Calculated properties

NbPtIn in P-62m by r2SCAN => density of states within about 0.2 eV of the Fermi energy 0.709 states/eV per atom
Pt3PdNi4 in Pmm2 by AM05 => density of states within about 0.2 eV of the Fermi energy 1.636 states/eV per atom, spin polarization near the Fermi level -49.59 %, maximum spin magnetic moment on a single atom 0.733 Bohr magnetons
Sr2WO4 in I4/mmm, biaxially strained by +2% in the (100) plane by PBEsol => density of states within about 0.2 eV of the Fermi energy 0.318 states/eV per atom, E_strained − E_unstrained 7.081 meV atom⁻¹, mean biaxial stress (tension positive) 4.146 GPa
TiNbCo4 in F-43m by r2SCAN => density of states within about 0.2 eV of the Fermi energy 1.459 states/eV per atom
Ba4Mg3Zn in P4/mmm, biaxially strained by +1.2% in the (001) plane by HSE06 => density of states within about 0.2 eV of the Fermi energy 0.787 states/eV per atom, E_strained − E_unstrained 0.987 meV atom⁻¹, mean biaxial stress (tension positive) 0.373 GPa
Zr3AlN in Cmcm, +1.5% [001] uniaxial strain by r2SCAN => density of states within about 0.2 eV of the Fermi energy 0.514 states/eV per atom, E_strained − E_unstrained 2.598 meV atom⁻¹, uniaxial stress σ (positive in tension) 3.101 GPa
Fe3Al2B2 in Cmmm by SCAN+rVV10 => density of states within about 0.2 eV of the Fermi energy 0.371 states/eV per atom, spin polarization near the Fermi level 52.67 %, maximum spin magnetic moment on a single atom 1.347 Bohr magnetons
Ti2CuAl in P21/m, uniaxial strain ∥ [100]: +2.4%, transverse dimensions constant by r2SCAN => density of states within about 0.2 eV of the Fermi energy 0.720 states/eV per atom, E_strained − E_unstrained 4.829 meV atom⁻¹, uniaxial stress σ (positive in tension) 4.266 GPa
Rh2Al3 in P-3m1 by HSE06 => density of states within about 0.2 eV of the Fermi energy 0.475 states/eV per atom
Zr2V3Cr in R-3m by PBEsol => density of states within about 0.2 eV of the Fermi energy 1.501 states/eV per atom
TaIr2 in Fd-3m, constrained to the TaCo2 lattice by PBEsol => density of states within about 0.2 eV of the Fermi energy 0.779 states/eV per atom, G_Hill 334.0 GPa, E_Hill 890.1 GPa, elastic stiffness coefficient c11 1219 GPa, elastic stiffness coefficient c12 720.0 GPa, elastic stiffness coefficient c44 405.8 GPa
ferrous sulfide in P63/mmc, constrained to the VS lattice by PBEsol => density of states within about 0.2 eV of the Fermi energy 1.083 states/eV per atom, mean Fermi velocity ⟨v_F⟩ 2.486 10⁵ m/s, spin polarization near the Fermi level -42.34 %, maximum spin magnetic moment on a single atom 1.981 Bohr magnetons; vs observed: unstrained FeS (NiAs type, P63/mmc): ordered moment 4 μB (for Fe)
Mn5Co in Cmmm by LDA (remark: doubtful) => density of states within about 0.2 eV of the Fermi energy 1.295 states/eV per atom, spin polarization near the Fermi level -6.24 %, maximum spin magnetic moment on a single atom 0.875 Bohr magnetons
perovskite-type SmRh3B by r2SCAN => density of states within about 0.2 eV of the Fermi energy 1.925 states/eV per atom, spin polarization near the Fermi level 77.17 %, maximum spin magnetic moment on a single atom 5.154 Bohr magnetons
Au2SnSb in P4/mmm, -0.8% [110] uniaxial strain by HSE06 => density of states within about 0.2 eV of the Fermi energy 0.378 states/eV per atom, mean Fermi velocity ⟨v_F⟩ 12.57 10⁵ m/s
Ta3WB3 in R3m, +0.75% [0001] uniaxial strain by MS1 => density of states within about 0.2 eV of the Fermi energy 0.417 states/eV per atom
YPd5Al4 in P4/mmm, -0.75% uniaxial strain along [100] by HISS (remark: doubtful) => density of states within about 0.2 eV of the Fermi energy 0.297 states/eV per atom
TbTe in Fm-3m, +2% biaxial strain in the (110) plane, other dimensions held by PBEsol (remark: doubtful: the cells may be in different spin or electronic states, so their differences needn't come from the stated change) => density of states within about 0.2 eV of the Fermi energy 4.005 states/eV per atom, mean Fermi velocity ⟨v_F⟩ 0.788 10⁵ m/s, spin polarization near the Fermi level -90.04 %, maximum spin magnetic moment on a single atom 5.490 Bohr magnetons, E_strained − E_unstrained -0.088 meV atom⁻¹
cobalt metastannate in R-3, -3% [0001] uniaxial strain by LDA+SOC => density of states within about 0.2 eV of the Fermi energy 0.887 states/eV per atom, maximum spin magnetic moment on a single atom 2.539 Bohr magnetons, largest orbital moment magnitude on any atom 0.215 Bohr magnetons
HfPd3 in Pm-3m by r2SCAN => density of states within about 0.2 eV of the Fermi energy 0.179 states/eV per atom, mean Fermi velocity ⟨v_F⟩ 3.738 10⁵ m/s
niccolite (nickel arsenide) by LDA => density of states within about 0.2 eV of the Fermi energy 0.569 states/eV per atom, mean Fermi velocity ⟨v_F⟩ 5.373 10⁵ m/s
Rb2NbI6 in Fm-3m by AM05 => density of states within about 0.2 eV of the Fermi energy 0.998 states/eV per atom, G_Hill 4.88 GPa, E_Hill 12.60 GPa, elastic stiffness coefficient c11 14.12 GPa, elastic stiffness coefficient c12 7.95 GPa, elastic stiffness coefficient c44 6.65 GPa
CsCd4Bi3 in P4/mmm, +2.4% [110] uniaxial strain by r2SCAN => density of states within about 0.2 eV of the Fermi energy 0.112 states/eV per atom, E_strained − E_unstrained 1.151 meV atom⁻¹, uniaxial stress σ (positive in tension) 0.501 GPa
CoSn4 in P4/nbm, biaxially strained by +0.5% in the (001) plane by HSE06 (remark: doubtful) => density of states within about 0.2 eV of the Fermi energy 0.250 states/eV per atom, E_strained − E_unstrained 0.767 meV atom⁻¹